DFT results

## BiOF(001) covered by PrN(100)
r2SCAN+rVV10 results
work of separation: 1.20 J/m²
shortest distance across: 2.46 Å
interface dipole: -0.50 eV

## AlGaAs2(001) [zincblende (100)] covered by ZnCl2(010)
r2SCAN+rVV10 results
work of separation: 0.69 J/m²
shortest distance across: 2.14 Å
interface dipole: 0.97 eV